Computed values

According to HSE06, a (001)-cut slab of Sr2Sn (about 10 Å thick, with Eu for the outermost Sr) has a highest spin moment of any atom of 7.019 Bohr magnetons.
According to PBEsol, a (110)-oriented thortveitite-type manganese(II) diarsenate surface (10.4 Å film) (remark: not the ground state; doubtful: the result may have an error that comes from the set-up or the analysis) has a highest spin moment of any atom of 4.293 Bohr magnetons.
At the PBEsol level, the neutral chlorine self-interstitial in Tl2MnCl2Br4 (#139) (36-atom cell) shows a highest spin moment of any atom of 2.830 Bohr magnetons.
At the MS-PBEl level, HoTlS2 (R-3m) (remark: not the ground state) shows a highest spin moment of any atom of 3.887 Bohr magnetons.